Calculated properties

crystal & symmetry & system & theory & remark & result & experimental value \\
\hline
MgCu$_{2}$ & Fd$\bar{3}$m, #227 & - & r2SCAN & - & theoretical density 5.97 g cm⁻³; cohesive energy 3.29 eV per atom; electronic density of states at the Fermi level N(E$_{F}$) 0.394 per eV per atom & density = 5.76 g/cm³ (single crystal, 298 K) \\
Pt$_{3}$C & R$\bar{3}$m, #166 & - & r2SCAN & - & net magnetization 0.00 μB per atom & - \\
Ni$_{3}$Pd$_{5}$ & P4/mmm, #123 & - & r2SCAN & - & heat of formation 0.00 eV per atom & - \\
Ba$_{2}$MnF$_{7}$ & P2$_{1}$, #4 & - & r²SCAN+U & the magnetic order is undecided & net magnetization 0.40 μB per atom & - \\
Cu3AlO6 & R3 & - & HSE06 & - & calculated E$_{g}$^dir 2.26 eV & - \\
CoNi$_{2}$P & P6$_{3}$cm, #185 & - & r²SCAN+rVV10 & - & heat of formation -0.34 eV per atom & - \\
ordered Cd$_{0.5}$Zn$_{0.5}$Se & P$\bar{4}$m2, #115 & light: lamp, lifetime: 1, gap: HSE06, bands: semilocal, shift: 0.09 & a photovoltaic cell's simulation (drift-diffusion from r²SCAN and HSE06, with an input set by hand) & with an input set by hand & power conversion efficiency under lamp illumination 31.1 %; PV cell open circuit voltage under lamp irradiation 0.90 V; J$_{sc}$/P$_{in}$ under the lamp 439 mA/W; fill factor under lamp illumination 79 % & - \\
CaScCF & P2$_{1}$/m, #11 & - & r2SCAN & - & net magnetization 0.00 μB per atom & - \\
AcInSeS & I$\bar{4}$m2, #119 & - & optB86b-vdW & - & heat of formation -1.39 eV per atom & - \\
Zr$_{2}$Ni$_{6}$Al$_{5}$ & Pm$\bar{3}$, #200 & - & r2SCAN & - & compression modulus 163 GPa & - \\
(211) TaNb$_{4}$Fe$_{4}$P$_{4}$ surface & I4/m, #87 & - & r2SCAN & - & γ$_{surf}$ 2.21 J/m² & - \\
Mn2Au2Te & Cmcm & - & r²SCAN+rVV10 & - & heat of formation -0.30 eV per atom & - \\